First-principles data

CoNiSi₂ (space group #26), (010) facet, 11.5 Å film; DFT-PBEsol; E_vac − E_F 4.25 eV